Crystal & System & Theory & Remark & Result \\
\hline
benzene adsorbed on bare TiN(100) & coverage 0.86 per nm², intact & r2SCAN+rVV10 & - & net Bader charge on the adsorbate -0.05 e; work function change on adsorption -0.22 eV \\
CH₃CCHC adsorbed on the Rh(111) surface & - & rev-vdW-DF2 & - & net Bader charge on the adsorbate -0.41 e; work function change on adsorption (one adsorbate per 1.01 nm²) -0.65 eV; highest harmonic wavenumber of the adsorbate 2999 cm-1 \\
MoO(HCl)NCl₃/β-Mo₂N(001) (mixed Mo/N termination) & - & rev-vdW-DF2 & some starts fell apart, so it may be short-lived & net Bader charge on the adsorbate -2.42 e; work function change on adsorption (one adsorbate per 1.08 nm²) -0.05 eV; highest harmonic wavenumber of the adsorbate 2776 cm-1 \\
N2O adsorbed on Ir(111) precovered with 2.9 CH2CHCH2 per nm² & 1.03 nm² cell & rev-vdW-DF2 & - & net Bader charge on the adsorbate -0.79 e; work function change on adsorption 0.51 eV; highest harmonic wavenumber of the adsorbate 1515 cm-1 \\
AlCl3 adsorbed on α-cristobalite SiO2(101) with 4.9 F per nm² & coverage 0.61 per nm², intact & r2SCAN+rVV10 & - & net Bader charge on the adsorbate 0.04 e; vacuum level shift on adsorption 0.48 eV \\
H₂O/Ru(0001), clean surface & molecular adsorbate, areal density 0.99 nm⁻² & r2SCAN+rVV10 & - & net Bader charge on the adsorbate 0.03 e; work function change on adsorption -0.53 eV \\
EtOH adsorbed on bare rutile TiO2(110) & molecular adsorbate, areal density 0.87 nm⁻² & r2SCAN+rVV10 & - & net Bader charge on the adsorbate 0.08 e; vacuum level shift on adsorption -0.79 eV \\
SiH2Cl2 adsorbed on amorphous Al2O3 with 7.2 F per nm² & coverage 0.90 per nm², intact & r2SCAN+rVV10 & one small patch, and a learned potential made the glass; the surface is metastable, as it has a lower form & net Bader charge on the adsorbate 0.04 e; vacuum level shift on adsorption -0.41 eV \\
Mo(CO)5 adsorbed on Mo(111) & - & rev-vdW-DF2 & some starts fell apart, so it may be short-lived & net Bader charge on the adsorbate -3.42 e; work function change on adsorption (one adsorbate per 1.55 nm²) 0.58 eV; highest harmonic wavenumber of the adsorbate 1941 cm-1 \\
atomic Cl adsorbed on β-Si3N4(0001) with 6.0 F and 6.0 NH per nm² & adsorbate surface density 0.67 × 10¹⁸ m⁻² & r2SCAN+rVV10 & the gap nearly closes, so it's sensitive to the cell and method & net Bader charge on the adsorbate -0.42 e; vacuum level shift on adsorption 0.75 eV; magnitude of the adsorbate's Hirshfeld spin moment 0.44 μB \\
atomic C adsorbed on Hf/N-terminated HfN(100) & - & rev-vdW-DF2 & the program warned about an electronic state & net Bader charge on the adsorbate -0.72 e; work function change on adsorption (one adsorbate per 1.03 nm²) 0.31 eV; highest harmonic wavenumber of the adsorbate 774 cm-1 \\
BO adsorbed on Al/Sc-terminated Al3Sc(111) & - & rev-vdW-DF2 & - & net Bader charge on the adsorbate -1.27 e; work function change on adsorption (one adsorbate per 1.16 nm²) 0.25 eV; highest harmonic wavenumber of the adsorbate 1491 cm-1 \\
BC adsorbate on Ru/Si-terminated RuSi(110) in the CsCl structure & - & rev-vdW-DF2 & the surface itself rearranges & net Bader charge on the adsorbate -1.50 e; work function change on adsorption (one adsorbate per 0.97 nm²) -0.10 eV; highest harmonic wavenumber of the adsorbate 935 cm-1 \\
SiI3 adsorbed on Si/Ti-terminated Ti5Si3(0001) & - & rev-vdW-DF2 & the program warned about an electronic state; some starts fell apart, so it may be short-lived & net Bader charge on the adsorbate -0.90 e; work function change on adsorption (one adsorbate per 1.44 nm²) -0.03 eV; highest harmonic wavenumber of the adsorbate 298 cm-1 \\
CNH₂ adsorbed on the Ni(111) surface & - & rev-vdW-DF2 & - & net Bader charge on the adsorbate -0.18 e; work function change on adsorption (one adsorbate per 0.85 nm²) -1.05 eV; highest harmonic wavenumber of the adsorbate 3525 cm-1 \\
MeSH adsorbed on a free monolayer of MoS2 & coverage 0.72 per nm², intact & r2SCAN+rVV10 & - & net Bader charge on the adsorbate 0.04 e; vacuum level shift on adsorption -0.17 eV \\
atomic F adsorbed on bare hexagonal La2O3(0001) & adsorbate surface density 0.83 × 10¹⁸ m⁻² & r2SCAN+rVV10 & - & net Bader charge on the adsorbate -0.81 e; vacuum level shift on adsorption 0.15 eV; magnitude of the adsorbate's Hirshfeld spin moment 0.01 μB \\
SiMe3(NMe2) adsorbed on Ge(100)-(2×1), with one OH and one H on each dimer, and every OH on the same side of the row & molecular adsorbate, areal density 0.78 nm⁻² & r2SCAN+rVV10 & - & net Bader charge on the adsorbate 0.06 e; vacuum level shift on adsorption -0.44 eV \\
SiHN(CH3)2 adsorbed on Mo/Si-terminated tetragonal MoSi2(110) & - & rev-vdW-DF2 & - & net Bader charge on the adsorbate -0.19 e; work function change on adsorption (one adsorbate per 1.25 nm²) -0.45 eV; highest harmonic wavenumber of the adsorbate 2986 cm-1 \\
Zr(cyclo[CCHCHCHCH])Cp adsorbed on Si-terminated ZrSi2(021) (axes c < a < b) & - & rev-vdW-DF2 & - & net Bader charge on the adsorbate -0.03 e; work function change on adsorption (one adsorbate per 1.53 nm²) -1.06 eV; highest harmonic wavenumber of the adsorbate 3157 cm-1 \\
CH₃CH₂CH₂CH adsorbate on Al₃Ti(110), Al-terminated & - & rev-vdW-DF2 & - & net Bader charge on the adsorbate -1.47 e; work function change on adsorption (one adsorbate per 1.4 nm²) -0.17 eV; highest harmonic wavenumber of the adsorbate 3000 cm-1 \\
Ta(HI)(NH) on N-terminated ε-TaN(10-11) & - & rev-vdW-DF2 & - & net Bader charge on the adsorbate -0.25 e; work function change on adsorption (one adsorbate per 1.12 nm²) -0.56 eV; highest harmonic wavenumber of the adsorbate 3331 cm-1 \\
SiMe3(OH) adsorbed on Si(100)-(2×1), with one Cl on each dimer atom & coverage 0.85 per nm², intact & r2SCAN+rVV10 & - & net Bader charge on the adsorbate 0.00 e; vacuum level shift on adsorption 0.02 eV \\
cyclo-C(CCH₃)CCCHCH_ads at the Ni/Si-terminated NiSi(111) surface & - & rev-vdW-DF2 & - & net Bader charge on the adsorbate -2.51 e; work function change on adsorption (one adsorbate per 1.16 nm²) -0.60 eV; highest harmonic wavenumber of the adsorbate 3125 cm-1 \\
CH₂C(O)CHC(C)O adsorbed on the Co(0001) surface & - & rev-vdW-DF2 & - & net Bader charge on the adsorbate -1.78 e; work function change on adsorption (one adsorbate per 0.85 nm²) -0.31 eV; highest harmonic wavenumber of the adsorbate 3021 cm-1 \\
H₂ precursor or reactant on a fluorinated monoclinic ZrO₂(-111) surface with 18.0 fluorine atoms per nm² & molecular adsorbate, areal density 0.75 nm⁻² & r2SCAN+rVV10 & the surface is metastable, as it has a lower form & net Bader charge on the adsorbate 0.01 e; vacuum level shift on adsorption -0.06 eV \\
atomic H adsorbed on a free monolayer of h-BN & adsorbate surface density 0.74 × 10¹⁸ m⁻² & r2SCAN+rVV10 & - & net Bader charge on the adsorbate 0.00 e; vacuum level shift on adsorption 0.02 eV; magnitude of the adsorbate's Hirshfeld spin moment 0.89 μB \\
GaMe3 adsorbed on hydroxylated rutile SnO2(110), with 4.7 terminal OH and 4.7 bridging OH per nm² & molecular adsorbate, areal density 0.78 nm⁻² & r2SCAN+rVV10 & - & net Bader charge on the adsorbate -0.03 e; vacuum level shift on adsorption 0.43 eV \\
CH₃NC(CH₃)NC on Co/Si-terminated CoSi(100) & - & rev-vdW-DF2 & - & net Bader charge on the adsorbate -0.29 e; work function change on adsorption (one adsorbate per 1.17 nm²) -0.96 eV; highest harmonic wavenumber of the adsorbate 3065 cm-1 \\
SiHN(CH₃)₂ adsorbed at the Ni-terminated (100) face of δ-Ni₂Si, with axes b < a < c & - & rev-vdW-DF2 & - & net Bader charge on the adsorbate 0.35 e; work function change on adsorption (one adsorbate per 1.05 nm²) -0.56 eV; highest harmonic wavenumber of the adsorbate 3021 cm-1 \\
B2H6 adsorbed on bare Si0.5Ge0.5(100), with buckled dimers (p(2×2)) & coverage 0.82 per nm², intact & r2SCAN+rVV10 & one random arrangement of the alloy & net Bader charge on the adsorbate -0.04 e; vacuum level shift on adsorption -0.38 eV \\